Simulation summary

formula	case	method	remark	electron barrier [eV]	hole barrier [eV]
1L-MoS₂/Sb(0001) interface	-	r2SCAN+rVV10 with HSE06 band edges	this method failed a lab check: a barrier's change between two contacts, against spectra	0.201	1.877
Pt in place of Ti at the interface of C54-TiSi2(111) on Si(001)	1.12×10¹⁴ per cm²	HSE06 hybrid DFT	another sort of site lies lower; an idealized interface; the same calculation in r2SCAN failed its lab check	0.66	0.49
Cmc2₁ WP₂(010)/P3̄m1 SrZn₂As₂(101̄1) Schottky contact	-	r2SCAN+rVV10 with HSE06 band edges	this method failed a lab check: a barrier's change between two metals on one substrate	0.77	0.31
Pm3̄m YPt₃(110)/F4̄3m AlAs(110) Schottky contact	-	r2SCAN+rVV10 with HSE06 band edges	this method failed a lab check: a barrier's change between two metals on one substrate	1.14	0.84